First-principles data

compound	case	theory	remark	C_Q(¹¹⁵In) [MHz]
low-density a-InGaZnO4 model with ρ = 4.75 g·cm⁻³	In atom (bonded to 5 O; 2.76 Å from the defect) at interstitial H (charge -1; as a hydroxyl; nearest metals In at 2.5 Å, Zn at 2.6 Å, In at 2.8 Å, Zn at 2.8 Å and Zn at 2.8 Å)	LAK on r2SCAN geometries	such values missed their lab check, which had only other elements; a learned potential made the glass; metals trap two of the electrons, and in HSE06 such forms are almost never as stable as charge +1; includes a lasting rearrangement of the glass	-204